Calculated properties

crystal, symmetry, case, method, remark, result
Al1 Cu1 Ti2, "Pmmm, no. 47", "neutral titanium on the copper site, supercell of 32 atoms", AM05, -, density of states within about 0.4 eV of the Fermi level 0.993 states/eV per atom
W3Mo3Al2, Pmm2, "Mn substituting for W (site 1 of 2), 1 in 12", r2SCAN, -, density of states within about 0.4 eV of the Fermi level 0.442 states/eV per atom
Cu3 Sr1, "C2/m, no. 12", "substitutional barium impurity at the strontium site (20-fold site), on 1 of 9 sublattice sites", PBEsol, -, density of states within about 0.4 eV of the Fermi level 0.463 states/eV per atom
As2 La4 Se1 Si1, "P2/m, no. 10", -, r2SCAN, "doubtful: the average over energy may be far from the value at the Fermi level itself, and can even change the other way", density of states within about 0.4 eV of the Fermi level 0.257 states/eV per atom
Ga5 Hf1 Ru1, "P4/mmm, no. 123", "substitutional tungsten impurity at the hafnium site, on 1 of 4 sublattice sites", r2SCAN+SOC, -, density of states within about 0.4 eV of the Fermi level 0.354 states/eV per atom
Ga1 Sb3 Zr2, "P-4m2, no. 115", "substitutional zinc impurity at the gallium site, on 1 of 4 sublattice sites", PBEsol, -, density of states within about 0.4 eV of the Fermi level 0.427 states/eV per atom
Ca2 Cu4 Ge3 Pt1, "C222, no. 21", -, r2SCAN, -, density of states within about 0.4 eV of the Fermi level 0.368 states/eV per atom
Heusler Co2MnGa, Fm-3m, "Bi substituting for Mn, 1 in 8", r2SCAN, -, density of states within about 0.4 eV of the Fermi level 0.729 states/eV per atom; spin polarisation near the Fermi level 1.26 %; net spin moment of the cell 34.45 μB; largest spin moment on one atom 3.206 μB
La2 S1 Se1 Te4, "Pm, no. 6", -, HSE06+D3(BJ), -, density of states within about 0.4 eV of the Fermi level 0.158 states/eV per atom
As3 Mo4 P1, "Pm, no. 6", -, HSE06, -, density of states within about 0.4 eV of the Fermi level 0.408 states/eV per atom
Ni1 Sn1 Y1, "P31m, no. 157", "neutral tin on the nickel site (next to 6 Sn and 3 Y), supercell of 27 atoms", r2SCAN+rVV10, -, density of states within about 0.4 eV of the Fermi level 0.374 states/eV per atom
Al1 Hf3 N1, "Cmcm, no. 63", -, GAM, -, density of states within about 0.4 eV of the Fermi level 0.486 states/eV per atom
Hf2GaC, R-3m, "neutral C vacancy, 28-atom cell", r2SCAN+SOC, -, density of states within about 0.4 eV of the Fermi level 0.342 states/eV per atom
Cu3Au-type PtCu3, -, "substitutional cobalt impurity at the platinum site, on 1 of 8 sublattice sites", HSE12s, -, density of states within about 0.4 eV of the Fermi level 0.210 states/eV per atom; spin polarisation near the Fermi level -2.04 %; largest spin moment on one atom 2.028 μB
Sc1 Se8 Zr4, "R-3m, no. 166", "neutral zirconium vacancy (site 2 of 2), supercell of 26 atoms", HSE12s, -, density of states within about 0.4 eV of the Fermi level 0.273 states/eV per atom
Ge1 Pt2, "P31m, no. 157", "substitutional lead impurity at the platinum site (11-fold site), on 1 of 18 sublattice sites", r2SCAN+SOC, -, density of states within about 0.4 eV of the Fermi level 0.235 states/eV per atom
C1 Nb1 Sn1 Ti1, "P-3m1, no. 164", "neutral niobium on the titanium site, supercell of 32 atoms", OFR2, -, density of states within about 0.4 eV of the Fermi level 0.534 states/eV per atom
C3 Hf2 Ta2, "P-1, no. 2", "neutral native hafnium interstitial, supercell of 35 atoms", r2SCAN+SOC, -, density of states within about 0.4 eV of the Fermi level 0.298 states/eV per atom
Sc4Rh2CoPd, R-3m, "neutral Co-on-Pd antisite, 32-atom cell", r2SCAN+rVV10, "doubtful: the cells may be in different spin or electronic states, so their differences needn't come from the stated change", density of states within about 0.4 eV of the Fermi level 0.426 states/eV per atom; net spin moment of the cell 3.86 μB
Th5Pb3, P63/mcm, "Ge substituting for Pb, 1 in 12", r2SCAN, -, density of states within about 0.4 eV of the Fermi level 0.782 states/eV per atom
In1 Ir2 Ti1, "P4/mmm, no. 123", -, HSE03, -, density of states within about 0.4 eV of the Fermi level 0.300 states/eV per atom
Al1 Cu7, "Fm-3m, no. 225", "substitutional lead impurity at the aluminum site, on 1 of 4 sublattice sites", HSEsol, -, density of states within about 0.4 eV of the Fermi level 0.210 states/eV per atom
Au1 Cu2 In4 Ni5, "P3m1, no. 156", "substitutional silver impurity at the copper site (next to 3 Au, 5 In and 6 Ni), on 1 of 6 sublattice sites", AM05, -, density of states within about 0.4 eV of the Fermi level 0.527 states/eV per atom
Fe2Al3Si, Fd-3m, "Co substituting for Si, 1 in 4", r2SCAN, doubtful, density of states within about 0.4 eV of the Fermi level 0.548 states/eV per atom; spin polarisation near the Fermi level -30.66 %; net spin moment of the cell 10.4 μB; largest spin moment on one atom 1.900 μB
Co3 Cu1 Ni4, "P4mm, no. 99", "substitutional rhodium impurity at the cobalt site (next to 8 Co and 4 Cu), x_Rh = 8.33%", PBEsol, -, density of states within about 0.4 eV of the Fermi level 1.213 states/eV per atom; spin polarisation near the Fermi level -58.68 %; net spin moment of the cell 28.32 μB; largest spin moment on one atom 1.737 μB
Cu1 Ir1 Sc2, "P4/mmm, no. 123", "neutral iridium on the copper site, supercell of 32 atoms", r2SCAN, -, density of states within about 0.4 eV of the Fermi level 0.520 states/eV per atom
δ-WN, -, -, HSE06, -, density of states within about 0.4 eV of the Fermi level 0.424 states/eV per atom
As2 Au1 Ge1, "I-42d, no. 122", "neutral arsenic vacancy, supercell of 32 atoms", r2SCAN, -, density of states within about 0.4 eV of the Fermi level 0.413 states/eV per atom
Cu2 Ta3, "I4/mmm, no. 139", -, HSE06, -, density of states within about 0.4 eV of the Fermi level 0.425 states/eV per atom
MnWO4, P-1, "Cu substituting for Mn, 1 in 6", r2SCAN, -, density of states within about 0.4 eV of the Fermi level 0.157 states/eV per atom; spin polarisation near the Fermi level -36.47 %; net spin moment of the cell 6.684 μB; largest spin moment on one atom 4.291 μB
Rh4Ni, I4/mmm, "neutral Rh vacancy (next to 4 Ni and 8 Rh), 25-atom cell", HSE06, -, density of states within about 0.4 eV of the Fermi level 0.903 states/eV per atom
Al1 Zn3 Zr4, "P4/mmm, no. 123", "neutral zinc vacancy (site 1 of 2), supercell of 32 atoms", r2SCAN, -, density of states within about 0.4 eV of the Fermi level 0.724 states/eV per atom